Computed values

## calcium iridium phosphide (CaIrP) (I4_1md, no. 109)
r2SCAN results
Ir quadrupolar coupling constant C_Q (absolute value): 476 MHz
highest Ir NQR frequency: 270 MHz

## bismuth iridium bromide (BiIrBr6) (C2, no. 5)
r2SCAN+rVV10 results
Ir quadrupolar coupling constant C_Q (absolute value): 42.8 MHz
highest Ir NQR frequency: 24.6 MHz

## Cr-Co-Ir compound Cr3CoIr4 (I4/mmm, no. 139)
r2SCAN results
Ir quadrupolar coupling constant C_Q (absolute value): 183 MHz
highest Ir NQR frequency: 91.6 MHz

## Sr2La6Cu3IrO16 (C2/m, no. 12)
r2SCAN+U results
Ir quadrupolar coupling constant C_Q (absolute value): 403 MHz
highest Ir NQR frequency: 205 MHz

## lanthanum iridium germanide (LaIrGe) (Pnma, no. 62)
r2SCAN results
Ir quadrupolar coupling constant C_Q (absolute value): 522 MHz
highest Ir NQR frequency: 261 MHz

## Ni2Rh5Ir2 (P-1)
r2SCAN results
Ir quadrupolar coupling constant C_Q (absolute value): 56.6 MHz
highest Ir NQR frequency: 31.4 MHz

## Zr-Ir-Al compound ZrIrAl (Pnma, no. 62)
r2SCAN results
Ir quadrupolar coupling constant C_Q (absolute value): 550 MHz
highest Ir NQR frequency: 302 MHz

## Pd-Au-Bi compound PdAu2Bi4 (C2/m, no. 12)
r2SCAN+rVV10 results
Au quadrupolar coupling constant C_Q (absolute value): 64.1 MHz
highest Au NQR frequency: 37.0 MHz

## Ba-Ir-In compound Ba2IrIn6 (P-3m1, no. 164)
r2SCAN results
Ir quadrupolar coupling constant C_Q (absolute value): 29.3 MHz
highest Ir NQR frequency: 14.6 MHz

## Cu-Au-Zn compound Cu2Au2Zn7 (C2/m, no. 12)
r2SCAN results
Au quadrupolar coupling constant C_Q (absolute value): 170 MHz
highest Au NQR frequency: 85.2 MHz

## HfIrAl2 (Cmcm)
r2SCAN results
Ir quadrupolar coupling constant C_Q (absolute value): 317 MHz
highest Ir NQR frequency: 162 MHz

## Ba-Mg-Au compound Ba8MgAu2 (C2/m, no. 12)
r2SCAN results
Au quadrupolar coupling constant C_Q (absolute value): 249 MHz
highest Au NQR frequency: 125 MHz